Simulation summary

Task: estimate the r2SCAN meta-GGA result for AuGa2IrSr [#129].
Answer: 5d-projected electron count per Ir site in the occupied bands 8.3, Ir 5d-band center vs. EF (occupied states) -2.42 eV, 5d-projected electron count per Au site in the occupied bands 9.6, Au 5d-band center vs. EF (occupied states) -5.01 eV, 4s-projected electron count per Ga site in the occupied bands 1.4 and Ga 4s-band center vs. EF (occupied states) -6.67 eV

Q: What does r²SCAN+rVV10 give for Y3SbS [Pnma]?
A: The 3p-projected electron count per S site in the occupied bands is 4.5 and the S 3p-band center vs. EF (occupied states) is -5.31 eV.

Task: estimate the r²SCAN+rVV10 result for Ag4SbTe2 [#5].
Answer: 5s-projected electron count per Te site in the occupied bands 1.9, Te 5s-band center vs. EF (occupied states) -11.50 eV, 5p-projected electron count per Te site in the occupied bands 4.6 and Te 5p-band center vs. EF (occupied states) -3.01 eV

Task: estimate the r2SCAN meta-GGA result for C3Ga3Mo2Nb4 [#15].
Answer: 4d-projected electron count per Nb site in the occupied bands 4.1, Nb 4d-band center vs. EF (occupied states) -3.41 eV, 4d-projected electron count per Mo site in the occupied bands 5.1, Mo 4d-band center vs. EF (occupied states) -3.40 eV, 4s-projected electron count per Ga site in the occupied bands 1.1 and Ga 4s-band center vs. EF (occupied states) -6.73 eV

Q: What does r2SCAN meta-GGA give for Heusler InPd2Sc [#225]?
A: The 5p-projected electron count per In site in the occupied bands is 2.4 and the In 5p-band center vs. EF (occupied states) is -2.94 eV.

Q: What does r²SCAN+U give for Br6Pu2Tl [#162]?
A: The 4p-projected electron count per Br site in the occupied bands is 5.3 and the occupied Br 4p band centre relative to the VBM is -4.34 eV.

Task: estimate the r²SCAN+U result for Ba2CsF11Ti2 [#119].
Answer: 5p-projected electron count per Cs site in the occupied bands 6.0, occupied Cs 5p band centre relative to the VBM -8.44 eV, 5p-projected electron count per Ba site in the occupied bands 6.0, occupied Ba 5p band centre relative to the VBM -12.98 eV, 3d-projected electron count per Ti site in the occupied bands 2.0 and occupied Ti 3d band centre relative to the VBM -3.74 eV

Q: What does r2SCAN meta-GGA give for KO4Rb2Ru [#5]?
A: The 4p-projected electron count per Rb site in the occupied bands is 5.9, the occupied Rb 4p band centre relative to the VBM is -11.84 eV, the 3p-projected electron count per K site in the occupied bands is 5.9, the occupied K 3p band centre relative to the VBM is -14.23 eV, the 4d-projected electron count per Ru site in the occupied bands is 5.7 and the occupied Ru 4d band centre relative to the VBM is -4.85 eV.